Computed values

- orthorhombic LiBiSiO₄ [No. 33]: DD-r2SCANH with spin-orbit coupling DD-r²SCANH Eg(min. direct) − Eg(fundamental) 0.20 eV
- rhombohedral Li₂AgGa₂ [No. 166], (01-18) face: r2SCAN γ_surf 0.67 J m-2
- MgB7 [Imma], Cu on Mg's site: r2SCAN, against HSE06's band edges donor level below the CBM 1.56 eV, acceptor charge transition level referenced to the VBM 0.98 eV, depth of the deepest CTL from the closest band edge 0.98 eV
- orthorhombic ScMoGe [No. 62], (210) face: r2SCAN γ_surf 1.76 J m-2
- orthorhombic Nb₅Si₄ [No. 62]: r2SCAN net spin moment 0.00 Bohr magnetons per atom
- tetragonal Fe₁₃Ir₃ [No. 123]: r2SCAN elongation of the equilibrium morphology 1, flatness of the equilibrium crystal shape 1, weighted surface energy of the Wulff shape 2.62 J m-2, energy of formation of a 5 nm nanocrystal 0.118 eV per atom, particle sphericity from the Wulff construction 0.98
- orthorhombic Ag(C₆H₆)(ClO₄) [No. 63]: HSE06 computed smallest direct gap 4.47 eV, computed E_gap with SO coupling 4.29 eV
- Ti2ZnN [P63/mmc]: r2SCAN density ρ 5.59 g/cc, signed distance to the hull of all other phases (positive above) 39 meV per atom, crystal binding energy relative to isolated atoms 5.05 eV per atom, density of states at the Fermi level 0.47 per eV per atom
- Ti10GeSb6 [P-31m]: r2SCAN mean atomic volume 18.3 Å³ per atom
- trigonal HgSbP [No. 156]: r2SCAN+rVV10 net spin moment 0.00 Bohr magnetons per atom
- rhombohedral Ca₃WO₆ [No. 146]: r2SCAN+rVV10 E_form -3.08 eV per atom; vs expt.: Ca3WO6 (P21/c): formation enthalpy = -2933 kJ/mol, or -3.0399 eV/atom (298 K)
- orthorhombic TmNiC₂ [No. 38]: r2SCAN mean atomic volume 11.6 Å³ per atom